Q: What does HSE06 give for tetragonal GaFeCr2N [P4/mmm] ((001) plane strained biaxially by -1.2%)?
A: The net magnetic moment μ is 1.6 μ_B/atom.

Q: What does mBEEF give for rhombohedral AlIrF6 [R-3] (remark: doubtful)?
A: The directionally averaged hole effective mass (harmonic mean) is 7.679 m_0.

Task: estimate the SevenNet-0 (machine-learned potential) result for trigonal Cu2PdTe6 [P-31m].
Answer: lowest optical phonon frequency at Γ (imaginary shown as negative) 11.90 1/cm

Q: What does r2SCAN+D3(BJ) give for C4H4GaI3N2 [P-1] (-1.2% biaxial strain in the (010) plane) (remark: doubtful)?
A: The directionally averaged hole effective mass (harmonic mean) is 1.948 m_0.